[DFT-r2SCAN] Cs2KIrO6 (Fm-3m, no. 225): electron density of states mass = 2.7 m_e, effective density of conduction states at 300 K = 1.1e+20 per cm³, distance to the next conduction band = 0.35 eV, hole mass = 7.8 m_e, hole density of states mass = 21 m_e, effective density of valence states at 300 K = 2.3e+21 per cm³
[DFT-r2SCAN] Sr5Mn2N6 (C2/c, no. 15): hole mass (along b) = 6.0 m_e, hole mass (at 2° from a) = 16 m_e
[r2SCAN+rVV10] Rb2TlPa3Se8 (Cm): mean Bader charge (Rb) = 0.82 e, mean Bader charge (Tl) = 0.53 e, mean Bader charge (Pa) = 2.13 e, mean Bader charge (Se) = -1.07 e
[DFT-r2SCAN] Na4TlY3O8 (R-3m): volume = 14 Å³ per atom
[r2SCAN+rVV10] Ta2PdSe2S4 (C2/m, no. 12): permittivity at 633 nm (ε1) = 12, permittivity at 633 nm (ε2) = 6.3
[DFT-HSE06] CeCdV2O8 (I-4m2, no. 119): calculated least direct gap = 3.26 eV, calculated band gap with spin-orbit coupling = 3.16 eV, calculated least direct gap with spin-orbit coupling = 3.16 eV
[DFT-r2SCAN] Er5Co2Te2 (Cmcm, no. 63): density = 9.28 g/cm³
[DFT-r2SCAN] La3YMg4 (P4/mmm): energy of formation = -0.1 eV per atom
[DFT-r2SCAN] YScNpO6 (P-31c, no. 163): distance to the next valence band of its spin = 0.00 eV, distance to the valence top of the other spin = 0.63 eV
[r2SCAN+rVV10] CuC4N10H10Cl2 (P-1, no. 2): elastic constant (C44) = 14.2 GPa, elastic constant (C55) = 16.8 GPa, elastic constant (C66) = 13.7 GPa, elastic constant (C14) = 0.6 GPa, elastic constant (C15) = -5.0 GPa, elastic constant (C16) = -5.8 GPa
[DFT-HSE06] Cr(PO4)F (P-1, no. 2): calculated band gap = 1.5 eV
[DFT-HSE06] Na2Au2P2S6 (C2, no. 5): calculated least direct gap = 2.81 eV, calculated band gap with spin-orbit coupling = 2.57 eV, calculated least direct gap with spin-orbit coupling = 2.64 eV